{"formula": "TaThN3", "sg": "R3c", "xc": "DFT-r2SCAN", "cell volume per atom [Å³ per atom]": 13}